DFT results

When monolayer Al2Se2Te in the α-In2Se3 structure with atomic sequence Se–Al–Se–Al–Te from bottom to top (the polar form is the one with its fourfold metal below, uniform polarization reversal at fixed lattice, at the transition state) is calculated with r²SCAN+rVV10 (remark: not checked against measurements), the shortest Al–Se interatomic distance for Al with 6 neighbours is 2.43 Å, the longest Al–Se contact around Al in 6-fold coordination is 3.36 Å, the shortest Al–Te interatomic distance for Al with 6 neighbours is 2.60 Å and the longest Al–Te contact around Al in 6-fold coordination is 2.66 Å.